First-principles data

[r²SCAN+rVV10] PoTeO4 in #14: net magnetization = 0.00 μB per atom
[r²SCAN+rVV10] Mg3Zn12AlOF31 in #1: net magnetization = 0.00 μB per atom
[r2SCAN meta-GGA] cadmium gallate (CdGa2O4) in #166: net magnetization = 0.00 μB per atom
[HSE06 hybrid DFT] high-temperature barium metasilicate: net magnetization = 0.00 μB per atom
[r2SCAN meta-GGA] Sc3Co4Al8 in #225: net magnetization = 0.10 μB per atom
[r2SCAN meta-GGA] YGeTe3 in #12: net magnetization = 0.00 μB per atom
[r2SCAN meta-GGA] Ta3Ru8Sn5 in #123: net magnetization = 0.00 μB per atom
[r²SCAN+rVV10] Ga2Al4As6H in #1: net magnetization = 0.00 μB per atom